| Compound | Space group | Method | Electronic DOS in a window of about ±0.4 eV centered on the Fermi energy [states/eV per atom] |
|---|---|---|---|
| ZrS | P4/nmm, no. 129 | GFN1-xTB (tight binding) | 3.406 |